First-principles data

At the ωB97M-V//ωB97X-D3(BJ) level, the gas-phase dissociative ionization e⁻ + SnH(NMe2)2 → SnH(NMe2)⁺ + NMe2 + 2 e⁻ (remark: not checked against measurements) shows a thermodynamic threshold (T = 0 K) of 8.69 eV.